Compound, Symmetry, System, Functional, ⟨dNN⟩ [Å], Shortest Zr–neighbor distance in the first coordination shell [Å], Longest Zr bond length in the first coordination shell [Å]
Zr2SeTe3, P3m1, "+1% biaxial strain in the (0001) plane, other dimensions held", rev-vdW-DF2, 2.860, 2.721, 2.964